DFT results

According to r²SCAN+U, O24P6Sb3V in P1 has an elastic stiffness C11 of 130 GPa, an elastic stiffness C12 of 16.7 GPa, an elastic stiffness C13 of 51.0 GPa, an elastic stiffness C22 of 131 GPa, an elastic stiffness C23 of 50.6 GPa and an elastic stiffness C33 of 113 GPa.
At the r²SCAN+rVV10 level, F5Se2Si in C2/m shows an elastic stiffness C44 of 18.7 GPa, an elastic stiffness C55 of 15.6 GPa, an elastic stiffness C66 of 34.0 GPa, an elastic stiffness C15 of 0.2 GPa, an elastic stiffness C25 of 2.8 GPa and an elastic stiffness C35 of -4.1 GPa.
According to r²SCAN, CuNb2Si2 in C2/m has an elastic stiffness C44 of 121 GPa, an elastic stiffness C55 of 95.7 GPa, an elastic stiffness C66 of 122 GPa, an elastic stiffness C15 of 6.5 GPa, an elastic stiffness C25 of 2.0 GPa and an elastic stiffness C35 of -9.8 GPa.
According to r²SCAN, Co4Ga5Mg in P4/mmm has an elastic stiffness C11 of 196 GPa, an elastic stiffness C12 of 92.6 GPa, an elastic stiffness C13 of 96.4 GPa, an elastic stiffness C33 of 175 GPa, an elastic stiffness C44 of 45.2 GPa and an elastic stiffness C66 of 90.6 GPa.
At the r²SCAN level, Ti2Ni2GeSb in I-42d shows an elastic stiffness C11 of 246 GPa, an elastic stiffness C12 of 97.4 GPa, an elastic stiffness C13 of 98.5 GPa, an elastic stiffness C33 of 247 GPa, an elastic stiffness C44 of 83.7 GPa and an elastic stiffness C66 of 84.3 GPa.
According to r²SCAN+rVV10, Bi2S4Sn in C2/m has an elastic stiffness C44 of 21.5 GPa, an elastic stiffness C55 of 20.9 GPa, an elastic stiffness C66 of 14.6 GPa, an elastic stiffness C15 of 2.4 GPa, an elastic stiffness C25 of -1.2 GPa and an elastic stiffness C35 of 4.5 GPa.
According to r²SCAN+U, F6NbV in P-1 has an elastic stiffness C11 of 37.2 GPa, an elastic stiffness C12 of -12.9 GPa, an elastic stiffness C13 of 18.2 GPa, an elastic stiffness C22 of 35.1 GPa, an elastic stiffness C23 of 18.0 GPa and an elastic stiffness C33 of 64.5 GPa.
According to r²SCAN, Ca2O8Sn2Ti in C2/m has an elastic stiffness C46 of -5.2 GPa.
According to r²SCAN, F2O3TeZn2 in Pnma has an elastic stiffness C44 of 39.7 GPa, an elastic stiffness C55 of 39.8 GPa and an elastic stiffness C66 of 50.0 GPa.
According to r²SCAN+rVV10, ordered Ba0.25Sr0.75S in Cmmm has an elastic stiffness C11 of 94.0 GPa, an elastic stiffness C12 of 18.2 GPa, an elastic stiffness C13 of 44.6 GPa, an elastic stiffness C22 of 120 GPa, an elastic stiffness C23 of 18.2 GPa and an elastic stiffness C33 of 92.7 GPa.
At the r²SCAN level, AlPdSc2 in P4/mmm shows an elastic stiffness C11 of 139 GPa, an elastic stiffness C12 of 87.6 GPa, an elastic stiffness C13 of 76.7 GPa, an elastic stiffness C33 of 124 GPa, an elastic stiffness C44 of 59.6 GPa and an elastic stiffness C66 of 71.5 GPa.
At the r²SCAN+rVV10 level, As2BaZr in R-3m shows an elastic stiffness C11 of 117 GPa, an elastic stiffness C12 of 33.6 GPa, an elastic stiffness C13 of 49.9 GPa, an elastic stiffness C33 of 136 GPa, an elastic stiffness C44 of 58.2 GPa and an elastic stiffness C14 of 23.0 GPa.
At the r²SCAN level, Cd3Ho in Cmcm shows an elastic stiffness C11 of 74.7 GPa, an elastic stiffness C12 of 57.0 GPa, an elastic stiffness C13 of 52.8 GPa, an elastic stiffness C22 of 102 GPa, an elastic stiffness C23 of 32.9 GPa and an elastic stiffness C33 of 127 GPa.
According to r²SCAN, Cl4GaLi in P2_1/c has an elastic stiffness C46 of -0.1 GPa.
At the r²SCAN+rVV10 level, BSe in P-3m1 shows an elastic stiffness C11 of 249 GPa, an elastic stiffness C12 of 37.3 GPa, an elastic stiffness C13 of 8.6 GPa, an elastic stiffness C33 of 30.6 GPa, an elastic stiffness C44 of 6.1 GPa and an elastic stiffness C14 of -2.8 GPa.
At the r²SCAN level, Ga6Ti5V in Immm shows an elastic stiffness C11 of 190 GPa, an elastic stiffness C12 of 83.2 GPa, an elastic stiffness C13 of 89.3 GPa, an elastic stiffness C22 of 197 GPa, an elastic stiffness C23 of 86.6 GPa and an elastic stiffness C33 of 196 GPa.